DFT results

trigonal CaSn2S2 (P-3m1); r2SCAN+rVV10; mean atomic volume 29.5 A^3/atom
monoclinic V2F5 (C2/c); DFT (r2SCAN); mean atomic volume 12.4 A^3/atom
rhombohedral Rb6ZnTl6Ge6 (R-3); DFT-PBEsol; mean atomic volume 33.0 A^3/atom
hexagonal Tm5Pb3Ge (P63/mcm); DFT-PBEsol; mean atomic volume 25.1 A^3/atom